Crystal	Symmetry	Method	Theoretical electronic band gap [eV]
MgHg2Se3	P3m1	hybrid DFT (HSE06)	0.56
BaZnIn3	I4mm, #107	DFT (r2SCAN)	0.00
sodium zinc pyrophosphate	P42/mnm, #136	DFT (r2SCAN)	4.86
monocalcium aluminate	Fd-3m, #227	hybrid DFT (HSE06)	5.97